Within r2SCAN meta-GGA, Yb$_2$Ni$_{21}$B$_6$ (Fm-3m, no. 225) is found to have a DOS(E$_F$) of 0.84 per eV per atom.
Within r2SCAN meta-GGA, Ca$_4$Au (Fdd2, no. 43) is found to have a DOS(E$_F$) of 0.73 per eV per atom.
Within r2SCAN meta-GGA, TaCrSi$_4$ (C2/m, no. 12) is found to have a DOS(E$_F$) of 0.31 per eV per atom.
Within r2SCAN meta-GGA, NiCo$_3$Se$_4$ (P-43m, no. 215) is found to have a DOS(E$_F$) of 0.33 per eV per atom.
Within r²SCAN+rVV10, NaTe$_6$ (C2/c, no. 15) is found to have a DOS(E$_F$) of 0.13 per eV per atom.
Within r2SCAN meta-GGA, W$_2$RhIr (Pmm2, no. 25) is found to have a DOS(E$_F$) of 0.64 per eV per atom.
Within r2SCAN meta-GGA, SrCaAgGe (F-43m, no. 216) is found to have a DOS(E$_F$) of 0.54 per eV per atom.
YCo$_2$In (Pmma, no. 51) was studied in r2SCAN meta-GGA, where its DOS(E$_F$) equals 0.55 per eV per atom.
Within r²SCAN+rVV10, C$_6$H$_8$FeN$_{10}$O$_2$S$_2$ (C2/c, no. 15) is found to have a DOS(E$_F$) of 0.10 per eV per atom.
Ti$_2$Zn$_5$Al (Pbam, no. 55) was studied in r2SCAN meta-GGA, where its DOS(E$_F$) equals 0.48 per eV per atom.
B20 RhSn was studied in r2SCAN meta-GGA, where its DOS(E$_F$) equals 0.22 per eV per atom.
Within r2SCAN meta-GGA, RhTi$_6$S$_{12}$ (C2/m, no. 12) is found to have a DOS(E$_F$) of 0.29 per eV per atom.
Within r2SCAN meta-GGA, La$_4$Co$_3$Ni (Pmm2, no. 25) is found to have a DOS(E$_F$) of 0.67 per eV per atom.
BaMgRuIn$_2$ (P4/mmm, no. 123) was studied in r2SCAN meta-GGA, where its DOS(E$_F$) equals 0.41 per eV per atom.
Within r2SCAN meta-GGA, SmGa$_6$ (P4/nbm, no. 125) is found to have a DOS(E$_F$) of 0.12 per eV per atom.
Within r2SCAN meta-GGA, ordered Au$_2$Ga$_{0.5}$Al$_{0.5}$ (P4/mmm, no. 123) is found to have a DOS(E$_F$) of 0.26 per eV per atom.
TlCr$_2$SnO$_8$ (C2/m, no. 12) was studied in r²SCAN+U, where its DOS(E$_F$) equals 0.23 per eV per atom.
Nd$_2$BiO$_2$ (I4/mmm, no. 139) was studied in r2SCAN meta-GGA, where its DOS(E$_F$) equals 0.14 per eV per atom.
MnIBr$_4$ (C2/c, no. 15) was studied in r²SCAN+U+rVV10, where its DOS(E$_F$) equals 0.38 per eV per atom.
Within r2SCAN meta-GGA, TiCrCo (Imma, no. 74) is found to have a DOS(E$_F$) of 0.80 per eV per atom.
HgSnSe (Cmme, no. 67) was studied in r²SCAN+rVV10, where its DOS(E$_F$) equals 0.13 per eV per atom.
Within r2SCAN meta-GGA, K$_2$BaPb$_4$ (C2/c, no. 15) is found to have a DOS(E$_F$) of 0.080 per eV per atom.
Sr$_2$PtGa$_4$Sn$_2$ (I4/mmm, no. 139) was studied in r2SCAN meta-GGA, where its DOS(E$_F$) equals 0.29 per eV per atom.
CaSn$_2$As$_2$ (R-3m, no. 166) was studied in r²SCAN+rVV10, where its DOS(E$_F$) equals 0.060 per eV per atom.
Within r2SCAN meta-GGA, NiCoS$_4$ (P2$_1$/c, no. 14) is found to have a DOS(E$_F$) of 0.16 per eV per atom.
La2MgZn4Ga3 (P-4m2) was studied in r2SCAN meta-GGA, where its DOS(E$_F$) equals 0.33 per eV per atom.
Within r2SCAN meta-GGA, LaPd$_3$In$_2$ (Pnma, no. 62) is found to have a DOS(E$_F$) of 0.40 per eV per atom.
Within r2SCAN meta-GGA, Y$_6$Mg$_{23}$Rh (Fm-3m, no. 225) is found to have a DOS(E$_F$) of 0.72 per eV per atom.
Mg$_2$Ni$_2$Al (Immm, no. 71) was studied in r2SCAN meta-GGA, where its DOS(E$_F$) equals 0.44 per eV per atom.
Within r²SCAN+rVV10, RhV$_3$S$_8$ (C2, no. 5) is found to have a DOS(E$_F$) of 0.024 per eV per atom.
Zr4RhSi (I422) was studied in r2SCAN meta-GGA, where its DOS(E$_F$) equals 0.74 per eV per atom.
LiBaRh$_2$As$_2$ (P-3m1, no. 164) was studied in r2SCAN meta-GGA, where its DOS(E$_F$) equals 0.44 per eV per atom.